DFT results

r2SCAN+rVV10 predicts that an V adatom on free-standing bicrystalline graphene with a pentagon-heptagon tilt boundary, θ = 21.8° (remark: this method missed its lab check) has an adsorption energy at the most stable site, relative to the isolated atom (positive = bound) of 1.81 eV, an energy at the top of the pass-through barrier, relative to the atom far from the sheet of 2.73 eV, a lowest-energy-site energy with respect to bulk vanadium of 3.10 eV, an energy of the penetration transition state referenced to bulk V of 7.64 eV, an energy at the most stable site relative to an adatom on the pristine sheet of -0.73 eV and a transition-state energy for passing through the sheet, relative to an adatom on the pristine sheet of 3.81 eV.
rev-vdW-DF2 on r2SCAN+rVV10 geometries gives single cobalt adatom on suspended monolayer WSe2 (1H polytype) without defects (remark: the same calculation in r2SCAN+rVV10 missed its lab check) an adsorption energy at the most stable site, relative to the isolated atom (positive = bound) of 2.07 eV and an energy at the top of the pass-through barrier, relative to the atom far from the sheet of -1.24 eV.
DFT (r2SCAN) gives the substitutional In-Pd pair (both on Ag sites) in silver (Ag) in Fm-3m (separated by 4.12 Å, their lattice sites by 4.11 Å, 4 host atoms adjacent to both, 108-site supercell) (remark: this method missed its lab check on indium's pairs in Cu and Ag; may not be converged with the k-mesh) a binding energy (positive for attraction) of -0.023 eV.
r2SCAN+rVV10 predicts that one Sb atom on suspended single-layer 1T-ZrS2 with a closest-spaced pair of V_S, one per face (remark: this method missed its lab check; may not be converged; the empty opening is metastable) has an adsorption energy at the most stable site, relative to the isolated atom (positive = bound) of 3.94 eV, an energy at the top of the pass-through barrier, relative to the atom far from the sheet of -2.04 eV, a lowest-energy-site energy with respect to bulk antimony of -1.15 eV, an energy of the penetration transition state referenced to bulk Sb of 0.75 eV, an energy at the most stable site relative to an adatom on the pristine sheet of -3.55 eV and a transition-state energy for passing through the sheet, relative to an adatom on the pristine sheet of -1.65 eV.